Simulation summary

When spinel Ni2GeO4 (+0.8% equibiaxial strain in (001)) is calculated with DFT (PBEsol), the atomic volume is 9.9 Å³ per atom.
We ran r2SCAN meta-GGA on HfSi7C8 (Pm) and found that its atomic volume is 11.0 Å³ per atom.